When a (1 0 0)-oriented ordered W₀.₄Mo₀.₆ surface (#12) (film thickness 12.9 Å) is calculated with LDA, the computed bandgap energy is 0.0 eV. When rutile stannic oxide (#136) is calculated with GGA-PBE, the computed bandgap energy is 0.7 eV. When SnO2 (P42/mnm) is measured, the band gap is 3.62 eV (rutile, 298 K).